Calculated properties

With HSE06 + SOC, we obtain for monoclinic InHgCuTe3 in #8 an intrinsic carrier concentration ni at room temperature of 1.8e+15 cm^-3, an intrinsic carrier concentration ni at T = 600 K of 1.7e+17 cm^-3 and an intrinsic carrier concentration ni at T = 900 K of 1.1e+18 cm^-3.

With r2SCAN + SOC, we obtain for luzonite Ga3AlAs4 in P-43m an intrinsic carrier concentration ni at T = 600 K of 1.3e+14 cm^-3 and an intrinsic carrier concentration ni at T = 900 K of 1.7e+16 cm^-3.

With r2SCAN + SOC, we obtain for tetragonal AlGaZnTe4 in #82 an intrinsic carrier concentration ni at T = 600 K of 1.8e+14 cm^-3 and an intrinsic carrier concentration ni at T = 900 K of 2.2e+16 cm^-3.

With HSE06 + SOC, we obtain for tetragonal VCu2AgSe4 in #111 an intrinsic carrier concentration ni at T = 900 K of 2e+16 cm^-3.